Calculated properties

Within ωB97M-V/C-PCM//B3LYP-D4, germanium Ge-Ge bond oxidation (aqueous, oxidizer H2O2, cluster model GeH2(GeH3)-GeH3) (with 1 more explicit water and 1 M etchant, oxidation in one step) (remark: this method missed its lab check; the change with temperature is unreliable; ωB97M-V's barriers for Ge and SiGe are far above those from measured etch rates) is found to have a log10 of the Eyring rate per bond in s⁻¹ (80 °C, 1 mol/L of etchant) of -16.0. Within r²SCAN molecular dynamics, one impact of a neutral 25 eV Cl atom on bare (0001) face of Ru (incident at 90° to the surface plane, undeflected path 0.77 and 1.30 Å from Ru atoms at the top and 2.0 Å below it, respectively, target temperature 0 K, depth increasing inward from the highest host atom) (remark: one trajectory, not a mean) is found to have a gain in potential energy (at 0.7 fs) of -1.90 eV, a gain in potential energy (at 5.9 fs) of -2.98 eV, a gain in potential energy (at 11 fs) of -3.41 eV, a gain in potential energy (at 16.3 fs) of 4.21 eV, a gain in potential energy (at 20.2 fs) of 12.86 eV and a gain in potential energy (at 24.1 fs) of 5.13 eV. Within harmonic transition-state theory on optB88-vdW//rev-vdW-DF2, the reaction SiH2Cl2* → SiH2Cl* + Cl* on Si-terminated Mo3Si(110) precovered with 14.8 F per nm² (1.35 nm² cell) (remark: the same calculation in rev-vdW-DF2 missed its lab check on clean surfaces' barriers; the surface itself rearranges; the layer rearranges into a lower form than its reference; it may split as it lands; the layer has a lower arrangement that the search missed; counts from the reactant's rearranged layer; the top may be too high, as its layer is in a higher form than the reactant's; may include a further rebuilding of the surface) is found to have a log10 of the forward rate constant in s⁻¹ (200 °C) of -14.6, a log10 of the forward rate constant in s⁻¹ (300 °C) of -10.0 and a log10 of the forward rate constant in s⁻¹ (400 °C) of -6.8. Within r²SCAN with a full core hole, an O atom (of a hydroxyl; neighbours Zn at 1.96 Å (which has 4 O), Zn at 2.00 Å (5 O), In at 2.29 Å (6 O); H at 1.020 Å; 1.02 Å from the defect) at interstitial H (charge +1; as a hydroxyl; nearest metals Zn at 2.4 Å, Zn at 2.4 Å, Zn at 2.5 Å, In at 2.7 Å and Zn at 2.8 Å) in In-Ga-Zn oxide (amorphous, 1:1:2 metal atomic ratio) (broadening of 1 eV, energy axis shifted so the ZnO peak matches experiment) (remark: such values missed their lab check; a learned potential made the glass; includes a lasting rearrangement of the glass) is found to have an onset of the O K-edge absorption (where the cross-section reaches 0.25 Mb) of 533.26 eV, a centroid of the O K-edge absorption (over 528 to 548 eV) of 539.71 eV, a peak energy of the O K-edge absorption (1st of 2 peaks) of 535.4 eV and a peak energy of the O K-edge absorption (2nd of 2 peaks) of 540.0 eV. the reaction WO2* → WO* + O* on Si-terminated tetragonal WSi2(112) precovered with 16.9 Si per nm² (1.24 nm² cell) was studied in rev-vdW-DF2 (remark: this method missed its lab check on clean surfaces' barriers; the surface itself rearranges; an adsorbed state may be short-lived; the layer has a lower arrangement that the search missed), where its activation barrier from the adsorbed reactant equals 0.02 eV. The reaction Ti* + 4 F* + 4 SiI4(g) → Ti vacancy + TiI4(g) + 4 SiFI3(g) at a top Ti atom (originally bonded to 4 O and 2 F) on fluorinated anatase TiO2(101) with an F coverage of 10.3 nm⁻² (A = 1.16 nm² per surface cell) was studied in r²SCAN+rVV10 (remark: this method missed its lab check on which materials etch), where its overall reaction energy per atom removed equals 2.47 eV. A Zn atom (bonded to 4 O; 3.89 Å from the defect) at interstitial H (charge -1; as H on metal; nearest metals Zn at 1.6 Å, In at 2.0 Å, In at 3.3 Å, In at 3.3 Å and Zn at 3.4 Å) in In-Ga-Zn oxide (amorphous, 5:1:6 metal atomic ratio) was studied in r2SCAN (remark: not checked against measurements; a learned potential made the glass; usually not the lowest form at this charge; without the cell's charged background, about 0.2 eV higher per unit of positive charge; with the core hole its sign may differ), where its initial-state Zn 1s binding-energy shift (relative to its element's mean in the defect-free film) equals 0.16 eV and its initial-state Zn 1s binding-energy shift (relative to the same atom without the defect) equals 0.02 eV. Within r²SCAN+rVV10, ZrCl4 adsorbed on α-cristobalite SiO2(101) with 4.9 NH2 per nm² (coverage 0.61 per nm², intact) (remark: the surface is metastable, as it has a lower form) is found to have a shortest bond from adsorbate Zr to surface O of 2.61 Å, a shortest bond from adsorbate Zr to surface N of 2.38 Å, a shortest hydrogen bond (N-H···Cl, from the surface's H to the acceptor) of 2.60 Å and a largest change in Zr-Cl bond length on adsorption of 0.090 Å. Within harmonic transition-state theory on optB88-vdW//rev-vdW-DF2, the reaction MoHCp(CO)* → MoH(Cp)* + CO* on Mo(110) (remark: the same calculation in rev-vdW-DF2 missed its lab check on barriers; only an estimate, as no saddle converged) is found to have a log10 of the forward rate constant in s⁻¹ (200 °C) of 3.9, a log10 of the forward rate constant in s⁻¹ (300 °C) of 5.6 and a log10 of the forward rate constant in s⁻¹ (400 °C) of 6.7. Within r2SCAN, Sn on the In site adjacent to Mg on the In site in bixbyite indium oxide [Ia-3, #206] (global-minimum configuration found for each charge state) (remark: the supercell may bias an open shell's anisotropy; not checked against measurements) is found to have a lowest principal value of the elastic dipole (positive if it expands the crystal) (charge +1, Fermi level at the valence band top) of -10.4 eV, a middle principal value of the elastic dipole (positive if it expands the crystal) (charge +1, Fermi level at the valence band top) of -6.3 eV and a highest principal value of the elastic dipole (positive if it expands the crystal) (charge +1, Fermi level at the valence band top) of -4.2 eV. Within r²SCAN+rVV10, the reaction Si-O + HCl → Si-Cl + H-O of one molecule with one Si-O bond in borophosphosilicate glass with three B and two P to 14 Si (modelled as Si28B6P4O75) (at one 1.62 Å bond picked for a low transition state, with the attacked Si bonded to 4 O, and the leaving O to 2 Si at an angle of 137° to the bond) (remark: the glass is a bond-switching model) is found to have a zero-point correction to the energy of the molecule beside the bond before it reacts (relative to the free gas and the empty glass) of 0.06 eV and a zero-point correction to the reaction energy (from the free gas and the empty glass) of 0.14 eV. the aqueous cleavage of the Si-O bond of Si(OH)-O at a bridgehead of the cage Si(OSiH2O)3SiH (a cluster model of SiO2) by water (helped by H3PO4) (3 additional explicit water molecules, 1 M etchant, associative mechanism) was studied in r²SCAN-D4/SMD//B3LYP-D4 (remark: this method missed its lab check), where its Gibbs energy barrier at 25 °C (largest rise from the reactants or any minimum reached first) equals 75.1 kJ/mol and its log10 of the Eyring rate per bond in s⁻¹ (25 °C, 1 mol/L of etchant) equals -0.4. the reaction Mo(CO)6* → Mo(CO)5* + CO* on Si-terminated tetragonal MoSi2(112) precovered with 4.8 CH3 per nm² (1.65 nm² cell) was studied in optB88-vdW//rev-vdW-DF2 (remark: the same calculation in rev-vdW-DF2 missed its lab check on clean surfaces' barriers; the surface itself rearranges; the layer rearranges into a higher form than its reference, and a lower one may exist), where its activation barrier from the adsorbed reactant equals 2.58 eV and its energy of the transition state relative to the gas-phase reactant equals 2.10 eV. neutral Si–O bond hydrolysis in Si(OH)2F–OSi(OH)3 (SiO2 cluster model) in water (associative route in pure H₂O, 2 explicit waters in addition to the reactants) was studied in DLPNO-CCSD(T)/CBS//B3LYP-D4 plus ωB97M-V/SMD solvation (remark: this method missed its lab check), where its Gibbs energy barrier at 25 °C (largest rise from the reactants or any minimum reached first) equals 70.8 kJ/mol and its log10 of the Eyring rate per bond in s⁻¹ (25 °C, in pure water) equals 0.4. the reaction Rh(hfac)(CO)2* → Rh(hfac)(CO)* + CO* on Rh(111) precovered with 7.6 O per nm² (1.57 nm² cell, hfac: hexafluoroacetylacetonate) was studied in rev-vdW-DF2 (remark: this method missed its lab check on clean surfaces' barriers; the layer has a lower arrangement that the search missed; the layer rearranges into a higher form than its reference, and a lower one may exist; the search may have missed a lower arrangement of the layer), where its energy of the transition state relative to the gas-phase reactant equals -1.39 eV and its energy of the transition state less that on the clean surface, both relative to the gas equals 1.60 eV. Within HSE06 on r²SCAN geometries, the recoil ejection of GaH from the surface of GaN(0001), with H on three in four of the top Ga atoms (COM kick to GaH along the outward normal, 3 Ga-N bonds to slab, group's Ga at depth 1.55 Å from topmost atom, A_cell = 1.05 nm², T = 0 K) (remark: not checked against measurements) is found to have a frozen-atom removal energy (to take neutral GaH far away with every atom frozen) of 7.81 eV.